Computed values

Task: estimate the r²SCAN result for cubic TaMnCoAl [F-43m] (+2.4% biaxial strain in the (110) plane).
Answer: total energy per atom referenced to zero strain 20.25 meV per atom and avg. in-plane stress (+ = tension) 10.05 GPa

Q: What does vdW-DF-cx give for rhombohedral Tl3AsS3 [R3m] (-1.6% biaxial strain in the (0001) plane)?
A: The total energy per atom referenced to zero strain is 1.864 meV per atom and the avg. in-plane stress (+ = tension) is -0.733 GPa.